First-principles data

When V_{Sn}^0 (12-fold site) in tetragonal LaRhSn5 in P4/mmm (28-atom cell) is calculated with r2SCAN, the average nearest-neighbor outward relaxation at the defect site is -0.067 Å and the maximum atomic displacement in the host lattice is 0.116 Å.

We ran rVV10 on W_{Mo}^0 (site 1 of 2) in trigonal WMo2VS8 in P3m1 (36-atom cell) and found that its average nearest-neighbor outward relaxation at the defect site is -0.002 Å and its maximum atomic displacement in the host lattice is 0.005 Å.

When V_{W}^0 (next to 4 Ga and 6 Si) in tetragonal W2GaSi3 in P4mm (24-atom cell) is calculated with r2SCAN, the average nearest-neighbor outward relaxation at the defect site is -0.048 Å and the maximum atomic displacement in the host lattice is 0.165 Å.

When V_{Hf}^0 in trigonal HfZrNb2N4 in P3m1 (32-atom cell) is calculated with r2SCAN, the average nearest-neighbor outward relaxation at the defect site is 0.080 Å and the maximum atomic displacement in the host lattice is 0.088 Å.

We ran r2SCAN on a neutral P vacancy (site 5 of 7) in Ga6Al2P7Sb in P1 (32-atom cell) and found that its average nearest-neighbor outward relaxation at the defect site is -0.097 Å and its maximum atomic displacement in the host lattice is 0.521 Å.

When Mg_{Zn}^0 (site 1 of 2) in orthorhombic MgZn2Te3 in Cmc21 (24-atom cell) is calculated with HSE06, the average nearest-neighbor outward relaxation at the defect site is 0.089 Å and the maximum atomic displacement in the host lattice is 0.114 Å.

When V_{Ge}^0 (site 6 of 7) in tetragonal Ge13C in I-4m2 (28-atom cell) is calculated with r2SCAN, the average nearest-neighbor outward relaxation at the defect site is -0.170 Å and the maximum atomic displacement in the host lattice is 0.243 Å.

We ran r2SCAN on Ti_{Au}^0 in tetragonal Ti4AuAg in P4/mmm (24-atom cell) and found that its average nearest-neighbor outward relaxation at the defect site is -0.008 Å and its maximum atomic displacement in the host lattice is 0.034 Å.

When a neutral Ga vacancy (site 1 of 4) in Ga6N5P in R3 (24-atom cell) is calculated with r2SCAN (remark: doubtful: the result may have an error that comes from the set-up or the analysis), the average nearest-neighbor outward relaxation at the defect site is -0.239 Å.

We ran r2SCAN on a neutral Ni vacancy (next to 4 Co, 4 Fe and 4 Pt) in Fe3CoPt2Ni2 in Pmmm (32-atom cell) and found that its average nearest-neighbor outward relaxation at the defect site is -0.013 Å and its maximum atomic displacement in the host lattice is 0.036 Å.

When a neutral Zn-on-V antisite in VCuZn6 in P4/mmm (32-atom cell) is calculated with r2SCAN (remark: doubtful), the average nearest-neighbor outward relaxation at the defect site is 0.009 Å and the maximum atomic displacement in the host lattice is 0.119 Å.

When V_{I}^0 (site 1 of 2) in monoclinic CoI3 in C2/m (32-atom cell) is calculated with r2SCAN+rVV10, the average nearest-neighbor outward relaxation at the defect site is 0.233 Å and the maximum atomic displacement in the host lattice is 0.244 Å.

When Hf_{Sc}^0 in tetragonal ScHfGa6 in P4/mmm (32-atom cell) is calculated with r2SCAN, the average nearest-neighbor outward relaxation at the defect site is 0.009 Å and the maximum atomic displacement in the host lattice is 0.009 Å.

We ran r2SCAN+D3(BJ) on a neutral Te vacancy (next to 3 Ta) in ZrTaS2Te2 in P3m1 (24-atom cell) and found that its average nearest-neighbor outward relaxation at the defect site is 0.362 Å and its maximum atomic displacement in the host lattice is 0.445 Å.

We ran r2SCAN on V_{Ge}^0 in cubic Ba2ZrGeO6 in Fm-3m (40-atom cell) and found that its average nearest-neighbor outward relaxation at the defect site is 0.140 Å and its maximum atomic displacement in the host lattice is 0.140 Å.

We ran r2SCAN on V_{Mg}^0 (site 1 of 2) in rhombohedral Mg4Ta3TiN8 in R-3m (32-atom cell) and found that its average nearest-neighbor outward relaxation at the defect site is 0.101 Å and its maximum atomic displacement in the host lattice is 0.108 Å.

We ran r2SCAN on V_{O}^0 in tetragonal CaLa2InO in P4/mmm (30-atom cell) and found that its average nearest-neighbor outward relaxation at the defect site is 0.013 Å and its maximum atomic displacement in the host lattice is 0.128 Å.

We ran r2SCAN on V_{Ca}^0 (next to 12 Ca) in tetragonal Ca3La5 in P4/mmm (32-atom cell) and found that its average nearest-neighbor outward relaxation at the defect site is -0.008 Å and its maximum atomic displacement in the host lattice is 0.054 Å.

We ran r2SCAN on V_{Pd}^0 (site 1 of 3) in orthorhombic La2Pd4GaAl3 in C222 (30-atom cell) and found that its average nearest-neighbor outward relaxation at the defect site is -0.255 Å and its maximum atomic displacement in the host lattice is 0.271 Å.

We ran r2SCAN on a neutral Nb vacancy (site 2 of 2) in Nb4GaC2 in R-3m (28-atom cell) and found that its average nearest-neighbor outward relaxation at the defect site is 0.043 Å and its maximum atomic displacement in the host lattice is 0.089 Å.

We ran r2SCAN on Mg_{Ag}^0 in trigonal Mg3Y3Ag2Zn in P31m (27-atom cell) and found that its average nearest-neighbor outward relaxation at the defect site is 0.070 Å and its maximum atomic displacement in the host lattice is 0.102 Å.

When a neutral Os-on-U antisite in UOs3B2 in P6/mmm (36-atom cell) is calculated with PBEsol, the average nearest-neighbor outward relaxation at the defect site is -0.027 Å and the maximum atomic displacement in the host lattice is 0.283 Å.

We ran r2SCAN on V_{In}^0 (14-fold site) in tetragonal Rh5AuIn4 in P4/mmm (40-atom cell) and found that its average nearest-neighbor outward relaxation at the defect site is -0.070 Å and its maximum atomic displacement in the host lattice is 0.237 Å.

We ran r2SCAN on In_{Ru}^0 in hexagonal Y2RuIn3 in P63/mmc (36-atom cell) and found that its average nearest-neighbor outward relaxation at the defect site is 0.137 Å and its maximum atomic displacement in the host lattice is 0.141 Å.

When a neutral vanadium-on-aluminum antisite defect in orthorhombic ZnVAlO4 in Imma (28-atom cell) is calculated with r2SCAN, the average nearest-neighbor outward relaxation at the defect site is 0.089 Å and the maximum atomic displacement in the host lattice is 0.093 Å.

We ran r2SCAN on V_{Au}^0 in rhombohedral YAuO2 in R-3m (28-atom cell) and found that its average nearest-neighbor outward relaxation at the defect site is 0.022 Å and its maximum atomic displacement in the host lattice is 0.125 Å.

We ran r2SCAN on V_{Nb}^0 in tetragonal TiNbZn2 in P4/mmm (32-atom cell) and found that its average nearest-neighbor outward relaxation at the defect site is -0.045 Å and its maximum atomic displacement in the host lattice is 0.053 Å.

We ran r2SCAN on a neutral W-on-Mo antisite in WMoAl2 in P4mm (32-atom cell) and found that its average nearest-neighbor outward relaxation at the defect site is 0.002 Å and its maximum atomic displacement in the host lattice is 0.007 Å.

When V_{Ga}^0 (5-fold site) in tetragonal NdGa6 in P4/nbm (28-atom cell) is calculated with PBEsol, the average nearest-neighbor outward relaxation at the defect site is -0.475 Å and the maximum atomic displacement in the host lattice is 0.646 Å.

When In_{Al}^0 in tetragonal Ti2Pd2Au2InAl in P-4m2 (32-atom cell) is calculated with r2SCAN, the average nearest-neighbor outward relaxation at the defect site is 0.152 Å and the maximum atomic displacement in the host lattice is 0.183 Å.

We ran r2SCAN on Hf_{Ca}^0 in tetragonal Ca2HfPt7P3 in I-4m2 (26-atom cell) and found that its average nearest-neighbor outward relaxation at the defect site is -0.020 Å and its maximum atomic displacement in the host lattice is 0.066 Å.

We ran r2SCAN on V_{Pt}^0 (next to 1 Fe, 7 Ni and 4 Pt) in orthorhombic FePt6Ni5 in Cmmm (36-atom cell) and found that its average nearest-neighbor outward relaxation at the defect site is -0.056 Å and its maximum atomic displacement in the host lattice is 0.087 Å.